With DFT-r2SCAN, we obtain for a Ga atom (bonded to 4 O; 3.34 Å from the defect) at an O vacancy (charge +2; the missing O was bonded to 3 Ga; nearest metals Ga at 1.7 Å, Ga at 2.0 Å, Ga at 2.8 Å, Ga at 3.3 Å and Ga at 3.3 Å) in amorphous Ga$_{2}$O$_{3}$ (remark: not checked against measurements; a learned potential made the glass; includes a lasting rearrangement of the glass; without the cell's charged background, about 0.2 eV higher per unit of positive charge; with the core hole its sign may differ) an initial-state Ga 1s binding-energy shift (relative to its element's mean in the defect-free film) of 0.41 eV and an initial-state Ga 1s binding-energy shift (relative to the same atom without the defect) of 0.02 eV.

With DFT-r2SCAN, we obtain for a Ga atom (bonded to 4 O; 3.03 Å from the defect) at interstitial H (charge -1; as a hydroxyl; nearest metals Ga at 2.4 Å, Zn at 2.4 Å, Zn at 2.5 Å, Ga at 3.0 Å and Ga at 3.4 Å) in amorphous Ga-Zn oxide (Ga:Zn = 2:1) (remark: not checked against measurements; a learned potential made the glass; metals trap two of the electrons; includes a lasting rearrangement of the glass; without the cell's charged background, about 0.2 eV higher per unit of positive charge; with the core hole its sign may differ) an initial-state Ga 1s binding-energy shift (relative to its element's mean in the defect-free film) of 0.09 eV and an initial-state Ga 1s binding-energy shift (relative to the same atom without the defect) of 0.12 eV.

With DFT-r2SCAN, we obtain for a Ga atom (neighbours O at 1.84, 1.85 and 1.86 Å; H at 1.67 Å; nearest metal Zn at 2.94 Å; 1.67 Å from the defect) at an O vacancy holding one H (charge +1; as H on metal; the missing O was bonded to 3 Ga; nearest metals Ga at 1.7 Å, Ga at 1.9 Å, Ga at 2.4 Å, Ga at 3.6 Å and Ga at 3.8 Å) in a-InGaZnO (In:Ga:Zn = 1:4:1) (remark: not checked against measurements; a learned potential made the glass; without the cell's charged background, about 0.2 eV higher per unit of positive charge; with the core hole its sign may differ) an initial-state Ga 1s binding-energy shift (relative to its element's mean in the defect-free film) of 0.60 eV and an initial-state Ga 1s binding-energy shift (relative to the same atom without the defect) of 0.72 eV.

Calculations on a Ga atom (bonded to 5 O; 3.92 Å from the defect) at interstitial H (charge +1; as a hydroxyl; nearest metals Zn at 2.3 Å, Zn at 2.4 Å, Zn at 2.4 Å, Zn at 2.6 Å and Ga at 3.6 Å) in non-crystalline Ga-Zn oxide of metal composition Ga:Zn = 1:1 with DFT-r2SCAN (remark: not checked against measurements; a learned potential made the glass; without the cell's charged background, about 0.2 eV higher per unit of positive charge; with the core hole its sign may differ) yield an initial-state Ga 1s binding-energy shift (relative to its element's mean in the defect-free film) of 0.03 eV and an initial-state Ga 1s binding-energy shift (relative to the same atom without the defect) of -0.03 eV.

Calculations on a Ga atom (bonded to 5 O; 3.70 Å from the defect) at an O vacancy holding one H (charge -1; as H on metal; the missing O was bonded to 1 In and 3 Ga; nearest metals Ga at 1.4 Å, Ga at 2.0 Å, Ga at 2.3 Å, In at 3.1 Å and Ga at 3.3 Å) in non-crystalline In-Ga oxide of metal composition In:Ga = 1:2 with DFT-r2SCAN (remark: not checked against measurements; a learned potential made the glass; metals trap two of the electrons, and in HSE06 such forms are almost never as stable as charge +1; without the cell's charged background, about 0.2 eV higher per unit of positive charge; with the core hole its sign may differ) yield an initial-state Ga 1s binding-energy shift (relative to its element's mean in the defect-free film) of -0.57 eV and an initial-state Ga 1s binding-energy shift (relative to the same atom without the defect) of 0.03 eV.

Calculations on a Ga atom (bonded to 5 O; 3.88 Å from the defect) at interstitial H (charge +1; as a hydroxyl; nearest metals Ga at 2.2 Å, Ga at 2.5 Å, In at 2.6 Å, Ga at 2.8 Å and Ga at 3.0 Å) in non-crystalline In-Ga oxide of metal composition In:Ga = 1:5 with DFT-r2SCAN (remark: not checked against measurements; a learned potential made the glass; without the cell's charged background, about 0.2 eV higher per unit of positive charge; with the core hole its sign may differ) yield an initial-state Ga 1s binding-energy shift (relative to its element's mean in the defect-free film) of 0.35 eV and an initial-state Ga 1s binding-energy shift (relative to the same atom without the defect) of 0.17 eV.

With DFT-r2SCAN, we obtain for a Ga atom (bonded to 4 O; to 5 O without the defect; 2.15 Å from the defect) at an O vacancy (charge +2; the missing O was bonded to 3 Ga; nearest metals Ga at 2.0 Å, Ga at 2.1 Å, Ga at 2.7 Å, Ga at 2.7 Å and Zn at 3.2 Å) in non-crystalline Ga-Zn oxide of metal composition Ga:Zn = 5:1 (remark: not checked against measurements; a learned potential made the glass; without the cell's charged background, about 0.2 eV higher per unit of positive charge; with the core hole its sign may differ) an initial-state Ga 1s binding-energy shift (relative to its element's mean in the defect-free film) of 0.81 eV and an initial-state Ga 1s binding-energy shift (relative to the same atom without the defect) of 0.64 eV.

With DFT-r2SCAN, we obtain for a Ga atom (bonded to 4 O; 2.58 Å from the defect) at interstitial H (charge -1; as a hydroxyl; nearest metals Ga at 2.3 Å, In at 2.4 Å, Ga at 2.6 Å, In at 2.6 Å and In at 3.4 Å) in non-crystalline In-Ga oxide of metal composition In:Ga = 3:1 (remark: not checked against measurements; a learned potential made the glass; it may ionize in a larger cell; metals trap two of the electrons, and in HSE06 such forms are almost never as stable as charge +1; without the cell's charged background, about 0.2 eV higher per unit of positive charge; with the core hole its sign may differ) an initial-state Ga 1s binding-energy shift (relative to its element's mean in the defect-free film) of -0.07 eV and an initial-state Ga 1s binding-energy shift (relative to the same atom without the defect) of 0.02 eV.

With DFT-r2SCAN, we obtain for a Ga atom (bonded to 5 O; 2.89 Å from the defect) at interstitial H (charge +1; as a hydroxyl; nearest metals In at 2.5 Å, In at 2.6 Å, Ga at 2.9 Å, In at 3.2 Å and In at 3.5 Å) in a-InGaZnO$_{4}$ (low density, 5.53 g/cc) (remark: not checked against measurements; a learned potential made the glass; without the cell's charged background, about 0.2 eV higher per unit of positive charge; with the core hole its sign may differ) an initial-state Ga 1s binding-energy shift (relative to its element's mean in the defect-free film) of -0.33 eV and an initial-state Ga 1s binding-energy shift (relative to the same atom without the defect) of 0.02 eV.

With DFT-r2SCAN, we obtain for a Ga atom (with a share of the trapped electrons; neighbours O at 1.90, 1.91, 2.07 and 2.12 Å; nearest metal Ga at 2.60 Å; 1.85 Å from the defect) at an O vacancy holding one H (charge -1; as H on metal; the missing O was bonded to 1 In and 2 Ga; nearest metals Ga at 1.8 Å, Ga at 2.0 Å, In at 2.4 Å, Ga at 2.8 Å and In at 3.1 Å) in non-crystalline In-Ga oxide of metal composition In:Ga = 2:1 (remark: not checked against measurements; a learned potential made the glass; it may ionize in a larger cell; metals trap two of the electrons, and in HSE06 such forms are almost never as stable as charge +1; without the cell's charged background, about 0.2 eV higher per unit of positive charge; with the core hole its sign may differ) an initial-state Ga 1s binding-energy shift (relative to its element's mean in the defect-free film) of -0.10 eV and an initial-state Ga 1s binding-energy shift (relative to the same atom without the defect) of -0.23 eV.

Calculations on a Ga atom (bonded to 4 O; 3.38 Å from the defect) at an O vacancy holding two H (charge 0; as two H on metals; the missing O was bonded to 2 Ga and 1 Zn; nearest metals Zn at 1.7 Å, Ga at 2.3 Å, Ga at 2.3 Å, Zn at 3.4 Å and Ga at 3.4 Å) in non-crystalline Ga-Zn oxide of metal composition Ga:Zn = 1:2 with DFT-r2SCAN (remark: not checked against measurements; a learned potential made the glass; with the core hole its sign may differ) yield an initial-state Ga 1s binding-energy shift (relative to its element's mean in the defect-free film) of -0.08 eV and an initial-state Ga 1s binding-energy shift (relative to the same atom without the defect) of 0.15 eV.

With DFT-r2SCAN, we obtain for a Ga atom (bonded to 4 O; 3.51 Å from the defect) at interstitial H (charge +1; as a hydroxyl; nearest metals In at 2.5 Å, In at 2.6 Å, In at 2.8 Å, In at 2.9 Å and Ga at 3.1 Å) in a-InGaZnO (In:Ga:Zn = 2:3:1) (remark: not checked against measurements; a learned potential made the glass; without the cell's charged background, about 0.2 eV higher per unit of positive charge; with the core hole its sign may differ) an initial-state Ga 1s binding-energy shift (relative to its element's mean in the defect-free film) of 0.28 eV and an initial-state Ga 1s binding-energy shift (relative to the same atom without the defect) of 0.03 eV.